Computed values

With r2SCAN+rVV10//rev-vdW-DF2, we obtain for the reaction Ru(Me-amd)2(CO)2* → Ru(Me-amd)(CO)2* + Me-amd* on Ru(0001) precovered with 3.8 NH per nm² (1.59 nm² cell, Me-amd: N,N'-dimethylacetamidinate) (remark: the same calculation in rev-vdW-DF2 missed its lab check on clean surfaces' barriers; the barrier may be far too high, as the path may not begin at the reactant's lowest pose; the clean surface was searched harder than the layer; DFT didn't follow the whole path) a ΔΔE_TS (covered − clean, each vs. gas phase) of 1.32 eV.
Calculations on the reaction CH3OH* → CH3O* + H* on Ir(211) precovered with 1.6 hfac per nm² (1.82 nm² cell, hfac: hexafluoroacetylacetonate) with r2SCAN+rVV10//rev-vdW-DF2 (remark: the same calculation in rev-vdW-DF2 missed its lab check on clean surfaces' barriers; the clean surface's cell may differ in width) yield a ΔΔE_TS (covered − clean, each vs. gas phase) of -0.29 eV.
With r2SCAN+rVV10//rev-vdW-DF2, we obtain for scission of surface-bound Mo(CH2CHCHCH2)(CH2CHCCH2) into surface-bound Mo(CH2CHCHCH2) and CH2CHCCH2 on Mo(110) predosed with O to 8.0 atoms/nm² (1.12 nm² cell) (remark: the same calculation in rev-vdW-DF2 missed its lab check on clean surfaces' barriers; the layer rearranges into a higher form than its reference, and a lower one may exist; the clean surface was searched harder than the layer; DFT didn't follow the whole path; it binds differently on the clean surface) a ΔΔE_TS (covered − clean, each vs. gas phase) of 2.77 eV.